We ran PBEsol on OsScGe in P-62m and found that its ρ is 10.79 g cm⁻³, its decomposition energy (negative if stable) is -40 meV per atom and its density of states at the Fermi level is 0.32 per eV per atom.

We ran r2SCAN+rVV10 on Al2MgAs2Se in Pmn21 and found that its ρ is 3.58 g cm⁻³, its decomposition energy (negative if stable) is 25 meV per atom and its atomisation energy per atom is 3.89 eV per atom.

When SiO2 in Pna21 is calculated with r2SCAN, the ρ is 2.26 g cm⁻³ and the decomposition energy (negative if stable) is 6 meV per atom. As measured, SiO2 (amorphous, fused quartz fiber) has a density of 2.2 g/cm³.

We ran r2SCAN on ZnRhMg4 in I422 and found that its ρ is 3.98 g cm⁻³, its atomisation energy per atom is 2.59 eV per atom and its density of states at the Fermi level is 0.535 per eV per atom.

When BeZnTe2 in I-42d is calculated with r2SCAN, the ρ is 5.37 g cm⁻³, the decomposition energy (negative if stable) is 7 meV per atom and the atomisation energy per atom is 2.96 eV per atom.

We ran r2SCAN on CaCoO3 in Pnma and found that its ρ is 4.86 g cm⁻³, its decomposition energy (negative if stable) is 73 meV per atom and its atomisation energy per atom is 5.02 eV per atom.

We ran r2SCAN on Sn3Mn8Ca4Na4Sb5 in P4mm and found that its ρ is 4.62 g cm⁻³, its decomposition energy (negative if stable) is 24 meV per atom, its atomisation energy per atom is 3.08 eV per atom and its density of states at the Fermi level is 0.32 per eV per atom.

When BiSnSb in P4/nmm is calculated with r2SCAN+rVV10, the ρ is 8.21 g cm⁻³, the atomisation energy per atom is 2.89 eV per atom and the density of states at the Fermi level is 0.425 per eV per atom.

When Ca2BaPN in P63/mmc is calculated with r2SCAN, the ρ is 3.69 g cm⁻³, the decomposition energy (negative if stable) is 69 meV per atom and the atomisation energy per atom is 3.96 eV per atom.

When Ba16Ga8TaNb7O48 in Fm-3m is calculated with r2SCAN, the ρ is 6.89 g cm⁻³, the decomposition energy (negative if stable) is 0 meV per atom and the atomisation energy per atom is 6.01 eV per atom.

When BeLiF3 in C2/c is calculated with r2SCAN, the ρ is 2.59 g cm⁻³, the decomposition energy (negative if stable) is -1 meV per atom and the atomisation energy per atom is 4.99 eV per atom.

When InTe in Fm-3m is calculated with r2SCAN, the ρ is 6.66 g cm⁻³, the decomposition energy (negative if stable) is 90 meV per atom, the atomisation energy per atom is 2.72 eV per atom and the density of states at the Fermi level is 0.46 per eV per atom. In experiments on InTe (tetragonal, I4/mcm), the density is 6.29 g/cm³.

When ZnW3V2Ti2 in P4/mmm is calculated with LDA, the ρ is 11.77 g cm⁻³, the decomposition energy (negative if stable) is 34 meV per atom and the density of states at the Fermi level is 0.90 per eV per atom.

When NbCaO3 in Pnma is calculated with r2SCAN+rVV10, the ρ is 4.95 g cm⁻³, the decomposition energy (negative if stable) is 57 meV per atom, the atomisation energy per atom is 6.62 eV per atom and the density of states at the Fermi level is 0.33 per eV per atom.

When HgZn2Sb3 in Pbca is calculated with r2SCAN, the ρ is 7.39 g cm⁻³, the decomposition energy (negative if stable) is 51 meV per atom and the atomisation energy per atom is 1.86 eV per atom.

We ran r2SCAN on PtFe2Mn in P4/mmm and found that its ρ is 10.91 g cm⁻³, its decomposition energy (negative if stable) is 165 meV per atom, its atomisation energy per atom is 4.77 eV per atom and its density of states at the Fermi level is 0.59 per eV per atom.